Computed values

crystal, symmetry, system, functional, remark, E_vac − E_VBM [eV]
(010)-oriented monoclinic F6 Ge2 Pb1 surface, "C2/m, #12", film thickness 10.4 Å, HSE06 hybrid DFT, -, 6.58
AuInTe2, I-42m, "(001) surface, 6.9 Å film", optPBE-vdW, -, 5.83
(100)-oriented monoclinic N3 Sc2 Y1 surface, "P2_1/m, #11", film thickness 16.9 Å, HSE06 hybrid DFT, -, 3.38
(10-10)-oriented trigonal Cl1 Cs3 F2 surface, "P-3m1, #164", film thickness 11.4 Å, GGA-PBEsol, -, 5.34
Fr5HF4, I4/m, "(001) surface, 9.2 Å film", r2SCAN meta-GGA, -, 3.33
(010)-oriented orthorhombic Be1 Cl3 Rb1 surface, "Cmc2_1, #36", film thickness 20.6 Å, MS2, -, 6.96
(110)-oriented orthorhombic Cu1 S1 Sc1 Se2 Sr1 surface, "Cmcm, #63", film thickness 3.7 Å, r2SCAN meta-GGA, -, 4.87
(010)-oriented monoclinic Br2 O2 Pb4 S1 surface, "C2/m, #12", film thickness 8.1 Å, HSE06 hybrid DFT, -, 5.57
Sn2SSe3, Cm, "sheet, 1 layer", DFT-LDA, doubtful, 6.08
(010)-oriented orthorhombic Ge2 Se2 Sn1 Te1 surface, "Cmc2_1, #36", film thickness 9.1 Å, HSE06 hybrid DFT, -, 4.70
Au1 Bi1 O2, -, "(001) surface slab, thickness ≈ 12 Å, indices referred to the ordered cell, Sb substituted for the outermost Bi", MGGAC, -, 5.53
(001)-oriented monoclinic Cd1 Na1 O2 Rb1 surface, "C2/c, #15", film thickness 7.2 Å, r2SCAN meta-GGA, -, 3.84
Fr2PtI6, -, "(111) film, about 13 Å thick (on the ordered crystal's own axes), with Cs for the outermost Fr", mBEEF, -, 5.95
(010)-oriented monoclinic As1 B3 P1 Sb1 surface, "Cm, #8", film thickness 3.4 Å, MS1, -, 5.64
(010)-oriented monoclinic Al1 In1 P1 Sb1 surface, "Cc, #9", film thickness 17.0 Å, HSE06 hybrid DFT, -, 5.34
(010)-oriented orthorhombic Au2 I4 Rb1 Tl1 surface, "I222, #23", film thickness 12.8 Å, HSE06 hybrid DFT, -, 6.44
(11-20)-oriented trigonal Pb2 S2 Se1 Sn1 surface, "P-3m1, #164", film thickness 8.4 Å, BEEF-vdW, -, 4.69
(110)-oriented monoclinic barium bismuth oxyborate surface, "C2/m, #12", film thickness 9.5 Å, r2SCAN+D3(BJ)-ATM, -, 5.43
monoclinic niobium oxide dibromide, "C2, #5", "two-dimensional structure, number of layers: 1", HSE06+D3, -, 6.39
(001)-oriented tetragonal silver orthosilicate surface, "P4_2/n, #86", film thickness 7.0 Å, HSE06 hybrid DFT, -, 6.96
(100)-oriented orthorhombic Ba1 Mg2 O3 surface, "Immm, #71", film thickness 7.1 Å, r2SCAN+D3(BJ), -, 4.68
(10-10)-oriented rhombohedral cesium calcium iodide surface, "R-3c, #167", film thickness 10.0 Å, HISS, -, 7.10
InGa3Al2P6, C2, "(100) surface, 11.7 Å film", BEEF-vdW, -, 5.77
(11-20)-oriented trigonal Al2 As1 In2 Sb3 surface, "P3m1, #156", film thickness 4.4 Å, DFT-LDA, -, 5.28
(010)-oriented monoclinic N3 W1 Y1 surface, "C2/m, #12", film thickness 7.1 Å, MS-PBEl, -, 4.55
barium magnesium fluoride, -, "(010) surface slab, around 7 angstroms thick, outermost fluorine swapped out for hydrogen", HISS, -, 6.65
Pb1 S2 Sn1, -, "(10-10) surface slab, approx. thickness: 8 Å, orientation: {211} (parent cubic basis), substitution: Sr for outermost Pb", HSE06 hybrid DFT, -, 3.65
monoclinic Hf3 Pt1 Se8, "C2/m, #12", "two-dimensional structure, 2 layers thick", HISS, -, 6.07
Al5PAsSb3, Imm2, "(100) surface, 8.4 Å film", r2SCAN meta-GGA, -, 5.05
(11-20)-oriented trigonal Al1 As3 Ga3 P1 surface, "P3m1, #156", film thickness 9.9 Å, r2SCAN meta-GGA, -, 5.53
(010)-oriented monoclinic Ba2BiSbO6 surface, -, film thickness 6.0 Å, BEEF-vdW, -, 5.34
(010)-oriented monoclinic Pb4 S1 Se3 surface, "C2/m, #12", film thickness 4.3 Å, SCAN, -, 4.95